DFT results

HF adsorbed on the Mo (321) facet was studied in r²SCAN+rVV10//rev-vdW-DF2 (remark: the same calculation in rev-vdW-DF2 missed its lab check on binding energies), where its harmonic Gibbs free energy of adsorption at 10 Pa and 200 °C equals 0.32 eV, its harmonic Gibbs free energy of adsorption at 10 Pa and 300 °C equals 0.52 eV and its harmonic Gibbs free energy of adsorption at 10 Pa and 400 °C equals 0.72 eV.